According to r²SCAN, Ba3ZnIn4 (space group Pmmn, orthorhombic) has an unscreened plasma frequency of 2.00 eV, an rms Fermi velocity ⟨v_F²⟩^(1/2) of 3.39 ×10⁵ m/s, a ρ·λ of 53.5 ×10⁻¹⁶ Ω m², a lowest plasma frequency ωp of 1.06 eV, a largest intraband plasma frequency of 2.91 eV and a ρλ along the most favorable axis of 34.9 ×10⁻¹⁶ Ω m². According to r²SCAN, Ca2PdAu6 (space group P-3m1, trigonal) has an unscreened plasma frequency of 4.34 eV, an rms Fermi velocity ⟨v_F²⟩^(1/2) of 7.22 ×10⁵ m/s, a ρ·λ of 20.5 ×10⁻¹⁶ Ω m², a lowest plasma frequency ωp of 4.28 eV, a largest intraband plasma frequency of 4.38 eV and a ρλ along the most favorable axis of 18.8 ×10⁻¹⁶ Ω m². According to r²SCAN+rVV10, YScSb (space group I4/mmm) has an unscreened plasma frequency of 2.81 eV, an rms Fermi velocity ⟨v_F²⟩^(1/2) of 3.03 ×10⁵ m/s, a ρ·λ of 20.3 ×10⁻¹⁶ Ω m², a lowest plasma frequency ωp of 2.19 eV, a largest intraband plasma frequency of 3.07 eV and a ρλ along the most favorable axis of 16.8 ×10⁻¹⁶ Ω m². At the r²SCAN level, Co5Pt (space group Cm, monoclinic) shows an unscreened plasma frequency of 5.85 eV, an rms Fermi velocity ⟨v_F²⟩^(1/2) of 4.45 ×10⁵ m/s, a ρ·λ of 8.65 ×10⁻¹⁶ Ω m², a lowest plasma frequency ωp of 5.43 eV, a largest intraband plasma frequency of 6.26 eV and a ρλ along the most favorable axis of 6.82 ×10⁻¹⁶ Ω m².